Simulation summary

## amorphous 1:3:6 indium-gallium-zinc oxide, O atom (bonded to 1 In, 1 Ga and 2 Zn; 3.50 Å from the defect) at an O vacancy (charge +2; the missing O was bonded to 2 In, 1 Ga and 1 Zn; nearest metals In at 2.0 Å, Zn at 2.2 Å, Ga at 2.3 Å, In at 2.7 Å and Zn at 3.3 Å)
DFT-r2SCAN results
remark: such values missed their lab check; a learned potential made the glass; includes a lasting rearrangement of the glass
¹⁷O C_Q: -2.97 MHz
quadrupole asymmetry parameter η: 0.64

## amorphous InGaZnO4 with a low mass density of 5.53 g cm⁻³, O atom (bonded to 3 In and 1 Zn at 2.15 to 2.29 Å), defect-free, quenched sample 1
LAK on r2SCAN geometries results
remark: such values missed their lab check; a learned potential made the glass
¹⁷O C_Q: -1.29 MHz

## indium gallium oxide (amorphous, 1 In per 5 Ga), O atom (bonded to 3 Ga; 3.43 Å from the defect) at interstitial H (charge -1; as H on metal; nearest metals Ga at 1.6 Å, Ga at 2.6 Å, Ga at 3.1 Å, Ga at 3.2 Å and Ga at 3.3 Å)
LAK on r2SCAN geometries results
remark: such values missed their lab check; a learned potential made the glass; usually not the lowest form at this charge
¹⁷O C_Q: -5.19 MHz

## a-In2O3, O atom (bonded to 4 In; 3.03 Å from the defect) at interstitial H (charge -1; as H on metal; nearest metals In at 1.8 Å, In at 2.3 Å, In at 2.5 Å, In at 2.5 Å and In at 3.2 Å)
DFT-r2SCAN results
remark: such values missed their lab check; a learned potential made the glass; usually not the lowest form at this charge
¹⁷O C_Q: 1.57 MHz
quadrupole asymmetry parameter η: 0.49